Calculated properties

formula & system & theory & remark & result \\
\hline
Si(100)-(2×1) with two H per dimer, one on each dimer atom & reaction Si-H* + HfCl4 → Si-Cl* + HfHCl3, 1.18 nm² supercell & ωB97M-V//r²SCAN+rVV10 & r2SCAN+rVV10 missed its lab check on barriers & energy barrier with respect to the adsorbed state 1.27 eV; energy of the transition state with respect to the separated reactants 0.69 eV \\
Al(acac)I* + I* formation from Al(acac)I2* at the Al/Sc-terminated (111) facet of Al3Sc & acac: acetylacetonate & rev-vdW-DF2 & this method puts whole depositions too far uphill & ΔE_r (each adsorbed species calculated separately) -0.05 eV \\